optB86b-vdW on r2SCAN geometries gives Ir on C's site in W2C in P-31m (the lowest of the inequivalent sites, rich limits set by the pure elements or spontaneous vacancies, ignoring other compounds) (remark: not checked against measurements) a solution energy (W-rich, Ir from bulk Ir) of 4.35 eV and a solution energy (C-rich, Ir from bulk Ir) of 4.51 eV.
rev-vdW-DF2 with HSE06 band edges predicts that a molybdenum atom occupying a zirconium lattice site (Mo(Zr)) in zircon (ZrSiO4) (μi = μi(pure element) for every species) (remark: not checked against measurements) has a formation energy with Fermi level in mid gap of 6.71 eV and a most stable charge with Fermi level in mid gap of 1 e.
rev-vdW-DF2 gives the band of the Si-O stretch of OH bonded to Si (2 modes per cell) at the reacting site after the step O-HfCl3* + NH3 → O-HfCl2(NH2)* + HCl (earlier: HfCl4 binds at O-H and loses Cl as HCl) on (101) surface of α-cristobalite SiO2 with 4.9 Q³ silanols/nm² (A_cell = 1.6 nm²) (remark: the product may have lower forms) a mean length of the stretching bonds of 1.625 Å.
DD-PBE0 on HSE06 geometries gives a tellurium atom occupying an oxygen lattice site (Te(O)) in wurtzite zinc oxide (charge +1, spin 1/2, about C1 symmetry, nucleus: Zn with 3 O at 1.94 to 1.95 Å and 1 Te at 2.64 Å, 2.64 Å from the atom with the most spin) (remark: the isotropic part lacks core polarization) an isotropic ⁶⁷Zn hyperfine coupling a of -33.5 MHz and an axial ⁶⁷Zn hyperfine coupling b (A∥ = a + 2b) of 6.31 MHz.
r2SCAN gives tetragonal (P42/nmc) ZrO2 with Eu on 12.5% of the cation sites and compensating vacancies on 3.12% of the O sites (stress-free, one quasi-random Zr28Eu4O62 cell) (remark: not checked against measurements; the tetragonal cell is distorted, and is tetragonal only on average; the cell is held, and may deform if free) a mean optical permittivity of 4.95.
r2SCAN+rVV10//rev-vdW-DF2 gives the reaction RhCl(CO)2* → RhCl(CO)* + CO* on Al/Rh-terminated RhAl(110) precovered with 3.0 CH3CH(CH2)CH3 per nm² (1.01 nm² cell) (remark: the same calculation in rev-vdW-DF2 missed its lab check on clean surfaces' barriers) an activation barrier from the adsorbed reactant of 0.43 eV, an energy of the transition state relative to the gas-phase reactant of -3.28 eV and an energy of the transition state less that on the clean surface, both relative to the gas of 0.21 eV.
PBEsol predicts that antipolar orthorhombic (Pbca) Hf0.5Zr0.5O2 (clamped to the polar phase's (011) plane at -2% biaxial strain, in its own lowest orientation, one quasi-random Hf16Zr16O64 cell) (remark: not checked against measurements) has a shortest edge of the pseudocubic cell of 5.014 Å, a middle edge of the pseudocubic cell of 5.050 Å and a longest edge of the pseudocubic cell of 5.137 Å.
r2SCAN predicts that layered hexagonal (held flat) AlN with Zn on 8.33% of the cation sites and Hf on 8.33% of the cation sites (clamped to the wurtzite phase's (0001) plane at -2% biaxial strain, one quasi-random Al40Zn4Hf4N48 cell) (remark: not checked against measurements) has a lattice constant a of 3.102 Å and a lattice constant c of 4.691 Å.
r2SCAN with half a core hole gives an O atom (neighbours Ga at 1.83 Å (which has 4 O), Zn at 1.89 Å (4 O), In at 2.08 Å (5 O)) in amorphous In-Ga-Zn-O (In:Ga:Zn = 1:2:1) (quenched, defect-free, sample ID 6, 1 eV broadening applied, energy calibrant: measured ZnO peak) (remark: such values missed their lab check; a learned potential made the glass) an onset of the O K-edge absorption (where the cross-section reaches 0.25 Mb) of 531.91 eV, a centroid of the O K-edge absorption (over 528 to 548 eV) of 538.85 eV and a peak energy of the O K-edge absorption (the only peak) of 537.0 eV.
BEEF-vdW on rev-vdW-DF2 geometries gives an ordered monolayer of the thiol C2H6S (R-SH → RS* + ½ H2, R = ethyl) on Rh(111) (clean surface) (Γ = 4.6 molecules nm⁻², 2/cell) (remark: this kind of calculation missed its lab check; such changes were mostly too negative) a change in work function on coating of -1.54 eV.
r2SCAN ΔSCF on r2SCAN+rVV10 geometries predicts that an N atom (in C6H18N3Ti; bonded to 2 C and Ti; one of 2 alike) of the adsorbed product of the step Ti(NMe2)4 → Ti(NMe2)3* + NMe2* on bare Co(0001) (coverage 1.19 per nm²) (remark: not checked against measurements; the product may have lower forms) has an initial-state part of the N 1s shift (relative to N bonded to 2 C and Ti in gaseous Ti(NMe2)4, after adding the adsorbate-free surface's work function) of 1.94 eV.
HISS gives a complex of a gallium-site vacancy and a nitrogen atom occupying an oxygen lattice site (V(Ga)–N(O)) in beta-gallium oxide in No. 12 (Ga site with 4 O neighbours at a mean 1.84 Å and O site with 3 Ga neighbours at a mean 1.87 Å, magnetic moment 0 μ_B at q = -2 and 1 μ_B at q = -3) (remark: one charge is never the lowest (negative U); a lower electronic state was found; the pair isn't bound at some charges; the host also self-traps holes; such values missed their lab check) a vertical emission energy if radiative (hole capture at charge -3) of 0.95 eV.
r2SCAN gives an unsupported (110) film with a thickness of 0.62 nm, made of cubic cobalt monosilicide in No. 198 (12-layer slab, both surfaces Si-terminated, cut 0.58 Å above the underlying Co/Si layer, 3.7 O atoms/nm² ordered on the upper surface only, T = 300 K, transport along [1-10]) (remark: not checked against measurements; magnetic here, unlike the bulk, perhaps spuriously; functionals differ widely on its moments) a ballistic conductance per width (Fermi level shifted by -0.2 eV) of 2.25 G₀/nm, a ballistic conductance per width (Fermi level shifted by -0.1 eV) of 1.31 G₀/nm, a ballistic conductance per width (Fermi level shifted by +0.1 eV) of 0.810 G₀/nm and a ballistic conductance per width (Fermi level shifted by +0.2 eV) of 1.59 G₀/nm.
r2SCAN gives cubic silver in No. 225 (stretched along [100], otherwise unconstrained) (remark: past the first instability in r2SCAN) a transverse strain (perpendicular to the load and to [010], at 42.5% tensile strain) of -7.0 %.
HISS gives S_O near the amorphous HfO2/WS2 monolayer heterointerface (a-HfO2 side, 3.0 Å from interface 1, site with 3 Hf nearest neighbors) (remark: one site in one model; one charge is only metastable; includes a wider rearrangement of the stack; not converged with the cell's size; the same calculation in HSE06 missed its lab check) a transition level above valence band of monolayer WS2 (+2/+1) of 2.34 eV.
PBEsol gives Hf0.75Zr0.25O2 in the tetragonal P42/nmc structure with Ca replacing 3.12% of the cations, charge-balanced by vacancies on 1.56% of the O sites (stress-free, Hf23Zr8CaO63 SQS supercell, one configuration) (remark: not checked against measurements) a shortest edge of the pseudocubic cell of 5.063 Å, a middle edge of the pseudocubic cell of 5.064 Å and a longest edge of the pseudocubic cell of 5.161 Å.
r2SCAN predicts that Ta at the Σ9 (114)[1-10] symmetric tilt grain boundary in fcc Cu (substituting for Cu, 3.69 solute atoms per nm²) (remark: a lower structure may exist) has a shortest Ta-Ta distance of 2.53 Å, a shortest Ta-Cu distance of 2.68 Å, a Bader charge of the Ta solute of 0.84 e and an expansion normal to the boundary, relative to the clean one of 0.19 Å.
r2SCAN predicts that a complex of an indium atom occupying a gallium lattice site and a boron atom occupying a gallium lattice site (In(Ga)–B(Ga)) in hexagonal gallium nitride (charge +1, C1 symmetry, local vibrational mode: the 2nd highest of 9) has a harmonic wavenumber of 914 cm-1 and a harmonic wavenumber (¹⁰B in place of ¹¹B at the defect's B) of 941 cm-1.
DD-r2SCAN gives a lithium atom occupying a magnesium lattice site (Li(Mg)) in B1 magnesium oxide (total spin moment of 1 μB in the 0 charge state and 0 μB in the -1 charge state) (remark: such values missed their lab check) an effective phonon energy (charge 0, along the 0/-1 configuration coordinate) of 60 meV, a relaxation energy (charge -1, from the geometry of charge 0) of 1.54 eV, a Huang Rhys factor (charge -1, from the geometry of charge 0) of 22, an effective phonon energy (charge -1, along the 0/-1 configuration coordinate) of 65 meV and an emission width at 0 K (electron capture at charge 0) of 0.77 eV.
RPBE on rescaled r2SCAN geometries predicts that an unsupported (110) film with a thickness of 1.14 nm, made of orthorhombic titanium disilicide in No. 63 (20 atomic layers, symmetric Si termination, as-cut d12 = 0.40 Å to the subsurface Si layer, T = 300 K, I ∥ [001]) (remark: not checked against measurements) has a ballistic conductance per width of 4.13 G₀/nm, a ballistic conductance per cross-sectional area of 0.278 ×10¹⁵ S/m², a ratio to the bulk's ballistic conductance per area of 0.761 and a ratio to the bulk's conductivity (at the same constant relaxation time) of 0.392.
ωB97M-V//ωB97X-D3(BJ) gives the oxidative addition CoCl2(g) + SiH2Cl2(g) → Co(SiH2Cl)Cl3(g) a Eckart tunneling factor at the highest transition state (100 °C, sextet path) of 1, a Eckart tunneling factor at the highest transition state (200 °C, sextet path) of 1, a Eckart tunneling factor at the highest transition state (300 °C, sextet path) of 1 and a Eckart tunneling factor at the highest transition state (400 °C, sextet path) of 1.
PBEsol + harmonic transition-state theory on rescaled r2SCAN geometries and vibrations predicts that interstitial nitrogen (N(i)) diffusion in tetragonal niobium trialuminide in No. 139 (along [001], the slowest diffusion direction) (remark: not checked against measurements) has a log10 of the diffusivity in m²/s (100 °C) of -24.4, a log10 of the diffusivity in m²/s (400 °C) of -16.0, a log10 of the diffusivity in m²/s (800 °C) of -12.1, an activation energy of diffusion (Arrhenius slope at 400 °C) of 1.39 eV and a log10 of the diffusion prefactor D0 in m²/s (400 °C) of -5.6.
PBEsol at r2SCAN's lattice predicts that a complex of hydrogen at an interstitial site and a titanium atom occupying a hafnium lattice site (H(i)–Ti(Hf)) in o-hafnium oxide in No. 29 (charge -2, C1 symmetry, local vibrational mode: the 2nd highest of 3) has a harmonic wavenumber of 1349 cm-1.
HSE06 predicts that an iron atom occupying a zirconium lattice site (Fe(Zr)) in baddeleyite (zirconia) (q = -1, spin state 2S = 5) has a distance from Fe to O (the 4th nearest O) of 2.15 Å, a stretching force constant between Fe and O (the 4th nearest O) of -0.9 eV/Å², a distance from Fe to O (the 5th nearest O) of 2.18 Å, a stretching force constant between Fe and O (the 5th nearest O) of -0.9 eV/Å², a distance from Fe to O (the 6th nearest O) of 2.31 Å and a stretching force constant between Fe and O (the 6th nearest O) of -2.7 eV/Å².
r2SCAN-D4/SMD//B3LYP-D4 gives Ge–O bond cleavage in GeH(SiH3)2-OH (a cluster model of SiGe) by HF in aqueous solution (3 extra explicit H2O, [etchant] = 1 M, associative pathway) (remark: this method missed its lab check) a Gibbs energy barrier at 25 °C (largest rise from the reactants or any minimum reached first) of 51.6 kJ/mol and a log10 of the Eyring rate per bond in s⁻¹ (25 °C, 1 mol/L of etchant) of 3.8.
TASK on r2SCAN geometries gives β-Ga2O3 (C2/m) with substitutional Ta_Ga at a concentration of 3.2×10²¹ cm⁻³ (8.33% of Ga sites) (periodically repeated neutral dopants, site with 6 O neighbors and point symmetry m, r2SCAN lattice constants of the pristine host, no SOC) (remark: the same calculation in HSE06 missed its lab check; dopant states pin the Fermi level, so the carrier count is an estimate) a rise of the absorption edge (undoped host with as many electrons in rigid bands) of 1.148 eV, an optical effective mass (undoped host with as many electrons in rigid bands) of 0.467 m_e and a unscreened plasma energy (undoped host with as many electrons in rigid bands) of 1.94 eV.
PBEsol predicts that ZrO2:(Y,Nb) in the polar Pca2₁ phase, on 6.25% and 6.25% of cation sites respectively ((001)-oriented film at +2% biaxial strain, single Zr28Y2Nb2O64 special quasirandom structure, lowest unconstrained polarization-switching path found for 32 formula units) (remark: not checked against measurements; the path passes a structure below both polar states; its saddle is one of uniform reversal) has a switching barrier of 10.3 meV per formula unit.
r2SCAN+rVV10//rev-vdW-DF2 predicts that the reaction Pt(CH2CHCH2)2* + O* → Pt(CH2CHCH2)(CH2CHCH)* + OH* on Pt(111) (remark: the same calculation in rev-vdW-DF2 missed its lab check) has an activation barrier from the separately adsorbed reactants of 1.49 eV.
PBEsol ΔSCF on r2SCAN+rVV10 geometries predicts that an F atom (bonded to S; F-S 1.65 Å; one of 2 alike) of intact adsorbed SF4 on (111) surface of iridium with 25% of its fcc hollows occupied by oxygen in a 2×2 superstructure (adsorption density 0.98 nm⁻²) (remark: its lab check passed, but had no case like this; at best metastable, as a reacted form is lower) has a core-level F 1s binding energy (from the Fermi level, calibrated to one measured line) of 684.79 eV.
r2SCAN+rVV10//rev-vdW-DF2 predicts that the reaction Ru(CH2CHCH2)2(cod)* + O* → Ru(CH2CHCH2)(CH2CCH2)(cod)* + OH* on Ru(0001) precovered with 7.5 O per nm² (1.59 nm² cell, cod: 1,5-cyclooctadiene) (remark: the same calculation in rev-vdW-DF2 missed its lab check on clean surfaces' barriers) has an activation barrier from the separately adsorbed reactants of 1.70 eV.
ωB97X-D3(BJ) predicts that gaseous Ti(SiF2CH3)(CH3)Cp2 has a dipole moment of 4.56 D.
ωB97M-V/SMD//B3LYP-D4 gives the aqueous cleavage of the Si-O bond of Si(OH)2-O in the ring Si(OH)2O(SiH2O)2 (a cluster model of strained SiO2) by HF2⁻ with NH4⁺ (3 further explicit waters, etchant at 1 mol/L, its parts already together, associative path) (remark: this method missed its lab check) an electronic energy of the reactant complex relative to the separated reactants of -51.0 kJ/mol, an electronic energy of the first transition state relative to the separated reactants (Si-F forms and H transfer) of -30.5 kJ/mol, an electronic energy of the intermediate relative to the separated reactants (adduct) of -40.6 kJ/mol, an electronic energy of the second transition state relative to the separated reactants (Si-O breaks and 2 H transfers) of -17.4 kJ/mol and an electronic energy of the product complex relative to the separated reactants of -66.4 kJ/mol.